PBEsol+D3(BJ) predicts that In2Ga2AlAs4P (Cm, no. 8) has a directionally averaged hole effective mass (harmonic mean) of 0.089 mₑ.